Within RPBE//r2SCAN+rVV10, the reaction O-H* + Ir(acac)3 → O-Ir(acac)2* + Hacac (first ligand exchange) on hydroxylated α-Al2O3(0001) with 15.3 bridging OH/nm² (surface supercell of 1.37 nm²) (remark: not checked against measurements) is found to have a desorption energy of the gaseous product of -0.37 eV.
An O atom (of a hydroxyl; neighbours Zn at 1.95 Å (which has 4 O), Zn at 2.11 Å (5 O), In at 2.35 Å (5 O); H at 0.972 Å; 0.97 Å from the defect) at interstitial H (charge -1; as a hydroxyl; nearest metals Zn at 2.4 Å, Zn at 2.5 Å, In at 2.7 Å, In at 2.8 Å and Ga at 3.2 Å) in amorphous InGaZnO4 quenched at 270 K/ps was studied in r²SCAN (remark: such values missed their lab check; a learned potential made the glass; metals trap two of the electrons, and in HSE06 such forms are almost never as stable as charge +1), where its quadrupole coupling C_Q of ¹⁷O equals -5.83 MHz and its field-gradient asymmetry η equals 0.30.
the V–Bi pair (neutral atoms, isolated) (lowest state found, impact parameter b = 0, vs. Ecm) was studied in scalar-relativistic MP2 (remark: not checked against measurements; lacks spin-orbit coupling, which matters here), where its distance of closest approach (at 1 eV) equals 2.051 Å, its distance of closest approach (at 3 eV) equals 1.933 Å, its distance of closest approach (at 10 eV) equals 1.708 Å, its distance of closest approach (at 100 eV) equals 1.171 Å and its distance of closest approach (at 300 eV) equals 0.901 Å.
Within r2SCAN+rVV10, wurtzite GaN doped with Mg on 6.25% of cation sites and charge-compensated by vacancies on 2.08% of the N sites (0 GPa, Ga45Mg3N47 quasirandom supercell, single configuration, one polar domain) (remark: not checked against measurements) is found to have an elastic constant C11 of 329 GPa, an elastic constant C12 of 128 GPa, an elastic constant C13 of 95 GPa, an elastic constant C33 of 366 GPa and an elastic constant C44 of 87 GPa.
Within r²SCAN, Ag_Co at the Σ11 (113)[1-10] symmetric tilt grain boundary in CaF2-type CoSi2 (one impurity atom per 0.94 nm²) (remark: not checked against measurements; the host has moments that may be an artifact; the fracture surfaces are metastable) is found to have a Rice-Wang change in the work of separation per solute atom (negative if embrittling) (solute left where the cleavage finds it) of -1.46 eV, a change in the work of separation per area (solute left where the cleavage finds it) of -0.25 J/m² and a free-surface segregation energy from a substitutional site in bulk CoSi2 (negative if bound) (solute left where the cleavage finds it) of -2.26 eV.
Within ωB97M-V//ωB97X-D3(BJ), the gas-phase dissociation SnH2(vinyl) → SnH(vinyl) + H (remark: not checked against measurements) is found to have a bond dissociation energy at 0 K of 1.93 eV.
A Zn atom (bonded to 4 O; 1.80 Å from the defect) at an O vacancy (charge +2; the missing O was bonded to 2 In and 2 Zn; nearest metals Zn at 1.8 Å, Zn at 2.1 Å, In at 2.3 Å, In at 2.7 Å and Ga at 3.3 Å) in amorphous multicomponent oxide with In, Ga and Zn cations in a mole ratio of 2:1:1 was studied in LAK on r2SCAN geometries (remark: such values missed their lab check; a learned potential made the glass; includes a lasting rearrangement of the glass), where its quadrupole coupling C_Q of ⁶⁷Zn equals -28.8 MHz.
1-dimethylamino-2-methyl-2-propanol adsorbed on α-cristobalite SiO2(101) with 4.9 single silanols per nm² (coverage 0.61 per nm², intact) was studied in r2SCAN+rVV10, where its deformation energy of the surface equals 0.56 eV, its deformation energy of the adsorbate equals 0.11 eV, its interaction energy of the deformed adsorbate and surface equals -2.00 eV and its nonlocal dispersion term of the adsorption energy equals -0.36 eV.
the reaction CHNHC* → CHNC* + H* on Ru(10-11) was studied in RPBE//rev-vdW-DF2 (remark: not checked against measurements), where its reaction energy (each species adsorbed separately) equals -0.02 eV.
tetragonal W5Si3 (single-crystalline, (111) top surface, in-plane current with I ⟂ [10-1], specularity parameter p = 0 at all surfaces) was studied in r2SCAN + a Boltzmann size-effect model (remark: not checked against measurements; its bulk resistivity comes from a calculation that missed its lab check), where its square-wire resistivity at 295 K (5 nm wide) equals 78.3 μΩ cm, its square-wire resistivity at 295 K (10 nm wide) equals 61.4 μΩ cm and its square-wire resistivity at 295 K (20 nm wide) equals 53.4 μΩ cm.
Within PBE0-D3(BJ)//ωB97X-D3(BJ), the gas-phase dissociative electron attachment e⁻ + TeMeCl → TeCl + CH3⁻ (remark: not checked against measurements) is found to have a thermochemical threshold energy at 0 K of 2.29 eV.
A Ga atom (neighbours O at 1.80, 1.82, 1.83 and 1.84 Å; nearest metal Ga at 3.04 Å) in amorphous In-Ga-Zn oxide (In:Ga:Zn = 1:3:2) (defect-free, quenched sample 1) was studied in LAK ΔSCF on r2SCAN geometries (remark: not checked against measurements; a learned potential made the glass), where its core-level Ga 2p binding-energy shift (relative to its element's mean in the defect-free film) equals -0.21 eV.